DFT results

compound & space group & system & method & remark & result \\
\hline
a-HfO₂ on a-SiO₂ & - & Hf atom (bonded to 7 O at 2.06 to 2.33 Å; 3.3 Å into the amorphous HfO2 from the interface) in a stack & HSE06 ΔSCF & atoms' shifts narrowly missed their lab check; one small model of the interface; the frozen core made Hf's shifts 21% too large in test molecules & Hf 4f core-level shift with respect to the mean binding energy in the a-HfO₂ interior 0.20 eV \\
monoclinic hafnium(IV) oxide & - & Cd_Hf defect, charge -2, atom: Hf with 7 O at 1.95 to 2.30 Å, 3.9 Å from the defect & HSE06 ΔSCF on r2SCAN geometries & such values missed their lab check, which had only other elements; the frozen core may make Hf's shifts 10 to 20% too large & Hf 4f core-electron binding energy shift (ΔCEBE) relative to the pristine lattice -0.60 eV \\
amorphous HfO2 between TiN(001) electrodes with 5.2 more O per nm² & - & Hf atom (bonded to 7 O at 2.09 to 2.23 Å and 1 N at 2.66 Å; 2.6 Å into the amorphous HfO2 from the electrode's outer plane) in a stack & r2SCAN ΔSCF & atoms' shifts narrowly missed their lab check; one small model of the interface; the stack has a lower, rebuilt form; the shift's zero is unsure by a few tenths of an eV; the frozen core made Hf's shifts 21% too large in test molecules & Hf 4f binding energy shift relative to the average in amorphous HfO₂ at 3 to 5.5 Å from the metal -0.08 eV \\
hafnium zirconate & Pc & Y_Zr–V_O complex, polar orthorhombic phase, Hf and Zr in alternate (001) planes, charge +1, on the O site with 2 Zr at 2.04 to 2.16 Å and 1 Hf at 2.13 Å, atom: Hf with 6 O at 2.02 to 2.16 Å, 2.4 Å from the defect & PBEsol ΔSCF on r2SCAN geometries & such values missed their lab check, which had only other elements; the frozen core may make Hf's shifts 10 to 20% too large & Hf 4f core-electron binding energy shift (ΔCEBE) relative to the pristine lattice 0.22 eV \\